DFT results

formula  space group  case  functional  remark  result
InGaZnO4 quenched into the amorphous state at 270 K ps⁻¹  -  O atom (bonded to 4 Zn; 3.15 Å from the defect) at interstitial H (charge -1; as H on metal; nearest metals Zn at 1.7 Å, In at 1.9 Å, Ga at 2.9 Å, In at 3.1 Å and Ga at 3.5 Å)  DFT (r2SCAN)  such values missed their lab check; a learned potential made the glass; usually not the lowest form at this charge; includes a lasting rearrangement of the glass  quadrupole coupling C_Q of ¹⁷O -1.65 MHz; field-gradient asymmetry η 0.77
gaseous GeHMeCl2  -  name: dichloro(methyl)germane  ωB97M-V//ωB97X-D3(BJ)  -  Ge 4p share of the extra electron's orbital in the relaxed anion 38 %; Cl 3p share of the extra electron's orbital in the relaxed anion 31 %; Ge 4s share of the extra electron's orbital in the relaxed anion 20 %; H 1s share of the extra electron's orbital in the relaxed anion 4 %; root-mean-square radius of the extra electron's orbital in the relaxed anion 2.1 Å
hydroxylated (101) surface of α-cristobalite SiO2, 4.9 OH nm⁻², all single silanols  -  reaction O-Mg(C5H5)* + H2O → O-Mg(OH)* + CpH (co-reactant's ligand exchange; following O-H* + MgCp2 → O-Mg(C5H5)* + CpH; the grafted Mg is bonded to one O and one OH of the surface), slab model with a 1.63 nm² lateral cell  transition-state theory on ωB97M-V//r2SCAN+rVV10  r2SCAN+rVV10 missed its lab check on barriers; the products lie above the transition state  log10 of the rate of crossing the barrier in s⁻¹ (from the gas at 1 Torr, per free site, 200 °C) 3.7; log10 of the rate of crossing the barrier in s⁻¹ (from the gas at 1 Torr, per free site, 300 °C) 3.4; log10 of the rate of crossing the barrier in s⁻¹ (from the gas at 1 Torr, per free site, 400 °C) 3.2; log10 of the rate constant of crossing the barrier in s⁻¹ (from the adsorbed state, 100 °C) 2.9; log10 of the rate constant of crossing the barrier in s⁻¹ (from the adsorbed state, 200 °C) 5.0; log10 of the rate constant of crossing the barrier in s⁻¹ (from the adsorbed state, 300 °C) 6.4
GaMe3 adsorbed on 4H-SiC(0001), with one H on each top Si atom  -  associative (non-dissociative) adsorption at 1.02 nm⁻²  r2SCAN+rVV10  not checked against measurements  adsorption energy (negative if bound) -0.35 eV
pre-reactive complex for MoCl5 + Si(OH)(NH2)3 → Mo(OSi(NH2)3)Cl4 + HCl (gas phase)  -  doublet; second reactant: a molecular model of a silanol on nitride; surface modeled: silicon nitride  r2SCAN-D4//ωB97X-D3(BJ)  not checked against measurements  enthalpy at 298 K relative to the separated reactants -76.5 kJ/mol
gaseous Nb(OEt)  -  name: ethoxoniobium  PBE0-D3(BJ)//ωB97X-D3(BJ)  not checked against measurements  vertical ionization energy 6.54 eV; adiabatic ionization energy 6.06 eV; vertical electron affinity 0.46 eV; adiabatic electron affinity 0.50 eV; anion vertical detachment energy 0.53 eV
a-In-Ga-Zn-O (In:Ga:Zn = 3:1:2) containing an O_i defect  -  site geometry at q = 0: peroxide, O(1)–Ga 1.92 Å, O(1)–Zn 1.98 Å, O(2)–Ga 2.02, 2.09 Å  HSE06 (relaxed in HSE06)  a learned potential made the glass; not checked against measurements, and a related check on crystals missed; one site in one model  effective correlation energy U -1.33 eV
SiO2 on Si(001) under 1.5% biaxial tension  -  mean line of the regular O atoms inside the amorphous SiO2 in a stack  PBEsol ΔSCF on HSE06 geometries  one small model of the interface  core-level O 1s binding energy (from the valence band maximum of Si, calibrated to one measured line) 532.91 eV
wurtzite Al0.75Sc0.25N alloyed with Ga at 8.33% of the cation sites  -  (0001) film, equibiaxial strain 0%, one SQS realization, cell contents Al32Sc12Ga4N48  DFT-LDA  not checked against measurements  static permittivity perpendicular to c (at fixed strain) 9.54; static permittivity along c (at fixed strain) 12.51
ordered Ga0.125Al0.875N  No. 8  substitutional Cd on the Ga site (CdGa), atomically ordered alloy  hybrid DFT (HSE06)  -  distance from the Cd atom to its nearest neighbour, N (charge +1) 2.08 Å; displacement of the Cd atom from the lattice site (charge +1) 0.09 Å; distance from the Cd atom to its nearest neighbour, N (charge 0) 2.12 Å; displacement of the Cd atom from the lattice site (charge 0) 0.06 Å; distance from the Cd atom to its nearest neighbour, N (charge -1) 2.15 Å; displacement of the Cd atom from the lattice site (charge -1) 0.02 Å
pair of neutral B and Bi atoms in vacuum  -  lowest state found, head-on (180° c.m. scattering), c.m. energies  scalar-relativistic ωB97M-V  not checked against measurements  distance of closest approach (at 300 eV) 0.657 Å; distance of closest approach (at 1000 eV) 0.4424 Å; distance of closest approach (at 3000 eV) 0.2882 Å
pair of neutral Kr and Os atoms in vacuum  -  different orbitals for different spins, lowest state found  scalar-relativistic r2SCAN  -  net number of unpaired spins (2.4 Å apart) 4; net number of unpaired spins (2.6 Å apart) 4; net number of unpaired spins (2.8 Å apart) 4; net number of unpaired spins (3 Å apart) 4; net number of unpaired spins (3.25 Å apart) 4
the gas-phase dissociative ionization e⁻ + Ti(OMe)3 → Ti(OMe)2⁺ + OCH3 + 2 e⁻  -  -  B2GP-PLYP-D3(BJ)//ωB97X-D3(BJ)  not checked against measurements  thermochemical threshold energy at 0 K 10.98 eV
CF4(ads) on TiN(111) with NH termination, one NH on every next nitrogen lattice site  -  associative (non-dissociative) adsorption at 1.08 nm⁻²  r2SCAN+rVV10  an idealized termination  net Bader charge on the adsorbate -0.02 e; work function change on adsorption -0.02 eV
gaseous Si(vinyl)F  -  name: fluoro(vinyl)silicon  binary-encounter-Bethe (BEB) theory on Hartree-Fock orbitals with an ωB97M-V threshold  not checked against measurements  peak total electron-impact ionization cross section 8.68 Å²; electron energy at the peak of the ionization cross section 74 eV
β-Si3N4  -  O interstitial (O_{i}), q = -2, n_def = 1 × 10²⁰ cm⁻³, no scattering by free carriers  r2SCAN + T-matrix and Boltzmann transport  this method missed its lab check on dopants that give free carriers; the defect's scattering is probably a little low; this method makes the pure crystal's conductivity far too high  lattice thermal conductivity at 300 K (perpendicular to c) 86.4 W/(m K); lattice thermal conductivity at 300 K (along c) 167 W/(m K)
Ta2O5 in the amorphous state  -  one N2 molecule, in the ring of 6 Ta and 6 O forming one cell's limiting constriction, whose centre lies 1.48 Å from the nearest atom of the undistorted network, shortest contact 2.38 Å for N···O  rev-vdW-DF2 on r2SCAN+rVV10 geometries  not checked against measurements; a learned potential made the glass; bonds of the glass change; a lower path may be missing  barrier to permeation (highest point of the easiest path through the glass, relative to the free gas) 2.75 eV; barrier to diffusion (highest point of the easiest path through the glass, relative to the lowest site) 2.51 eV
post-reaction complex for the gas-phase ligand metathesis ZrF4 + AlH(CH3)2 → ZrHF3 + Al(CH3)2F  -  in the singlet electronic state  ωB97X-D3(BJ)  -  Al-F distance (bond that the reaction forms) 1.82 Å; Al-F Mayer bond order (bond that the reaction forms) 0.58
near-interface oxygen vacancy in a-HfO2/a-InGaZn4O7  -  0.9 Å into the amorphous InGaZn4O7 from interface 2, total charge +2, reaction: H in the O vacancy + H on a nearby anion → the vacancy + H2  HISS  one path at one site in one model; the H2 is bound to the site; an end point may not be fully relaxed; the end is hardly a minimum; the path dips below its start; not checked against measurements  reaction energy (final less initial state) 2.26 eV
amorphous Al2O3 surface bearing 7.2 OH groups per nm²  -  inhibitor layer of iodoethane (bound by EtI + H* → C2H5* + HI), 1.11 nm² of surface per supercell  r2SCAN+rVV10  this method missed its lab check on layers' densities and losses; one patch of a glass that a learned potential made; the slab has a lower form  reaction energy per added molecule (from 0 to 0.9 per nm²) 0.25 eV; reaction energy per added molecule (from 0.9 to 1.8 per nm²) 0.35 eV; reaction energy per added molecule (from 1.8 to 2.7 per nm²) 0.29 eV; reaction energy per added molecule (from 2.7 to 3.6 per nm²) 0.33 eV
reaction CH3C(O)O* + O* → CH2C(O)O* + OH* on the Rh(111) surface  -  -  harmonic transition-state theory on r2SCAN+rVV10//rev-vdW-DF2  the same calculation in rev-vdW-DF2 missed its lab check on barriers; the slab's lower magnetic state isn't used  log10 of the forward rate constant in s⁻¹ (200 °C, per site at unit coverages) -6.2; log10 of the forward rate constant in s⁻¹ (300 °C, per site at unit coverages) -3.0; log10 of the forward rate constant in s⁻¹ (400 °C, per site at unit coverages) -0.8; log10 of the backward rate constant in s⁻¹ (300 °C, per site at unit coverages) 2.0
amorphous HfO2 surface bearing 6.7 OH groups per nm²  -  reaction MoCl5 → MoCl4* + Cl* at a full inhibitor layer of (dimethylamino)trimethylsilane (bound by SiMe3(NMe2) + H* → SiC3H9* + C2H7N; 2.5 per nm²), at a gas pressure of 10 Pa, in a 1.19 nm² simulation cell  transition-state theory on optB88-vdW//r2SCAN+rVV10  not checked against measurements; one patch of a glass that a learned potential made; the product can fall back, so it assumes a further step that takes 1 s; with estimated vibrations  log10 of the net rate per site in s⁻¹, ignoring competing reactions (250 °C) -15.5; log10 of the net rate per site in s⁻¹, ignoring competing reactions (400 °C) -15.2; log10 of the net rate per site in s⁻¹, ignoring competing reactions (550 °C) -14.9
Cu  No. 225  interstitial fluorine at an extrinsic stacking fault (ESF) on the (111) plane  PBEsol on r2SCAN geometries  not checked against measurements  segregation energy (on the lowest site in the fault, negative if bound) -0.137 eV
electron ionization of gaseous Co(CO)2(NO)(PH3) with neutral loss of Co(CO)(NO)(PH3) to leave CO⁺ and 2 free electrons  -  -  B2GP-PLYP-D3(BJ)//ωB97X-D3(BJ)  not checked against measurements  thermochemical threshold energy at 0 K 15.65 eV